Calculated properties

Within LAK on r2SCAN geometries, an O atom (of a hydroxyl; neighbours Ga at 1.91 Å (which has 4 O), In at 2.21 Å (6 O); H at 0.974 Å; 0.97 Å from the defect) at interstitial H (charge -1; as a hydroxyl; nearest metals Ga at 2.5 Å, Ga at 2.7 Å, In at 2.7 Å, Zn at 2.7 Å and Ga at 2.8 Å) in amorphous InGaZnO4 (a-InGaZnO4) (remark: such values missed their lab check; a learned potential made the glass; it may ionize in a larger cell; metals trap two of the electrons, and in HSE06 such forms are almost never as stable as charge +1; includes a lasting rearrangement of the glass; the sign means little, as η is near 1) is found to have a NQCC C_Q for ¹⁷O of -6.28 MHz and an asymmetry η_Q of the quadrupole coupling tensor of 0.83.